First-principles data

r2SCAN with semicore states run on low-density amorphous InGaZnO4 (4.75 g/cm³), O atom (bonded to 2 In and 1 Ga at 1.81 to 2.15 Å), quenched structure 7, no defects (remark: such values missed their lab check; a learned potential made the glass) finished: oxygen-17 quadrupolar coupling C_Q = -4.09 MHz